Calculated properties

HSE12+SOC gives Ag2GeTe3 (space group Cm) a mean atomic volume of 31.5 A^3/atom.

MN15-L gives SrSnTe2 (space group Cm) a hole effective mass (harmonic mean over directions) of 0.186 m0.

HISS predicts that VSi2 (space group Fddd) (on the lattice of TiSi2) has a DOS within ~0.2 eV of E_F of 0.234 states/eV per atom.

AM05 gives ZnCd4SeTe4 (space group Imm2) an E_f of -0.32 eV per atom.

DFT-HSE06 predicts that Au4CuSn3 (space group Pmm2) has a calculated energy gap of 0.00 eV.

HSE06+D3 predicts that Al4Te3SeAt4 (space group P1) (remark: without LO-TO splitting) has a maximum zone-center phonon frequency (no LO-TO splitting) of 399 cm⁻¹.

DFT-PBEsol predicts that BaSrMg2Si2 (space group P4mm) has a calculated energy gap of 0.00 eV.

DFT-HSE06 gives CaLaPdCu (space group Amm2) an E_f of -0.53 eV per atom.

PBEsol+DMFT gives Ca2MnNi2 (space group C2/m) a maximum dynamically screened moment of a d shell in the paramagnetic state of 3.432 μ_B and a maximum instantaneous local moment of a d shell of 3.567 μ_B.

DD-RSH-CAM predicts that lanthanum oxytelluride (space group I4/mmm) (+1.5% axial strain in the [110] direction) has a calculated min. direct gap of 3.209 eV.

DFT-r2SCAN predicts that ordered AlP0.4Sb0.6 (space group I-4m2) has a conduction-band effective mass of 0.25 m0.

PET-OMat-S (machine-learned potential) predicts that InTiAl2Sb4 (space group I-4) has a G_VRH of 15.64 GPa, an E_Hill of 42.16 GPa, a single-crystal elastic constant C11 of 60.57 GPa, a single-crystal elastic constant C12 of 41.06 GPa, a single-crystal elastic constant C13 of 37.93 GPa and a single-crystal elastic constant C33 of 60.17 GPa.

HISS+SOC predicts that ZnIn2GeN4 (space group I-42m) has a calculated energy gap of 2.27 eV.

GFN1-xTB (tight binding) predicts that Si4GeSn3 (space group P2) has a mean atomic volume of 24.8 A^3/atom.

DFT (LDA) gives BeCuAgGeS4 (space group I-4) (remark: doubtful: it includes the strain energy of another functional's geometry) an E_f of -0.52 eV per atom.

DFT (LDA) predicts that CsRb2MgBr5 (space group Immm) has a calculated min. direct gap of 3.634 eV.